Simulation summary

DFT (r2SCAN) gives orthorhombic Ir5Ti4V in Pmmm, no. 47 an average Bader volume per Ti atom of 8.8 Å^3, an average Bader volume per V atom of 9.1 Å^3 and an average Bader volume per Ir atom of 20.3 Å^3.
r²SCAN+rVV10 gives monoclinic BiK2PuSe4 in P2/m, no. 10 an average Bader volume per K atom of 21.5 Å^3, an average Bader volume per Bi atom of 23.9 Å^3, an average Bader volume per Pu atom of 21.9 Å^3 and an average Bader volume per Se atom of 37.8 Å^3.